{"formula": "layered hexagonal Al0.75Sc0.25N (layers constrained to be planar) co-doped with 2.08% Be on the cation sublattice and 2.08% O on the anion sublattice", "case": "zero pressure, one Al35Sc12BeN47O SQS", "xc": "HSE06 on r²SCAN+rVV10 geometries", "remark": "not checked against measurements", "highest occupied level relative to that of the wurtzite phase, aligned at the anions [eV]": 1.31, "conduction-band offset relative to the wurtzite phase, aligned at the anions [eV]": -0.39}
{"formula": "zinc blende GaN with Mg on 8.33% of the cation sites and Ta on 4.17% of the cation sites", "case": "stress-free, one quasi-random Ga42Mg4Ta2N48 cell", "xc": "HSE06 on r²SCAN+rVV10 geometries", "remark": "not checked against measurements", "highest occupied level relative to that of the wurtzite phase, aligned at the anions [eV]": 0.37, "conduction-band offset relative to the wurtzite phase, aligned at the anions [eV]": -0.26}
{"formula": "GaN in the layered hexagonal phase constrained to stay flat, with As replacing 2.08% of the anions", "case": "Ga48N47As supercell, cell shape and volume relaxed to zero stress", "xc": "HSE06 on r²SCAN+rVV10 geometries", "remark": "not checked against measurements", "highest occupied level relative to that of the wurtzite phase, aligned at the anions [eV]": 0.22, "conduction-band offset relative to the wurtzite phase, aligned at the anions [eV]": -0.05}
{"formula": "rock salt AlN with P on 4.17% of the anion sites", "case": "stress-free, Al48P2N46 cell", "xc": "HSE06 on r²SCAN+rVV10 geometries", "remark": "not checked against measurements", "highest occupied level relative to that of the wurtzite phase, aligned at the anions [eV]": 1.15, "conduction-band offset relative to the wurtzite phase, aligned at the anions [eV]": 0.18}
{"formula": "ZnO in the NaCl (B1) structure containing 16.7% manganese on the metal sites", "case": "zero pressure, one Zn40Mn8O48 SQS", "xc": "HSE06 on r²SCAN+rVV10 geometries", "remark": "not checked against measurements", "highest occupied level relative to that of the wurtzite phase, aligned at the anions [eV]": 0.66, "conduction-band offset relative to the wurtzite phase, aligned at the anions [eV]": 0.32}
{"formula": "rock salt GaN with Mg on 25% of the cation sites and Ge on 25% of the cation sites", "case": "stress-free, one quasi-random Ga24Mg12Ge12N48 cell", "xc": "HSE06 on r²SCAN+rVV10 geometries", "remark": "not checked against measurements", "highest occupied level relative to that of the wurtzite phase, aligned at the anions [eV]": -0.32, "conduction-band offset relative to the wurtzite phase, aligned at the anions [eV]": -0.31}
{"formula": "sphalerite-type ZnO with Ca occupying 16.7% of the cation sublattice", "case": "zero pressure, one Zn40Ca8O48 SQS", "xc": "HSE06 on r²SCAN+rVV10 geometries", "remark": "not checked against measurements", "highest occupied level relative to that of the wurtzite phase, aligned at the anions [eV]": 0.02, "conduction-band offset relative to the wurtzite phase, aligned at the anions [eV]": -0.08}
{"formula": "layered hexagonal (held flat) AlN with Mg on 12.5% of the cation sites and Hf on 12.5% of the cation sites, with the dopants filling adjacent basal planes in turn", "case": "Al36Mg6Hf6N48 supercell, cell shape and volume relaxed to zero stress", "xc": "HSE06 on r²SCAN+rVV10 geometries", "remark": "not checked against measurements", "highest occupied level relative to that of the wurtzite phase, aligned at the anions [eV]": 0.22, "conduction-band offset relative to the wurtzite phase, aligned at the anions [eV]": 0.73}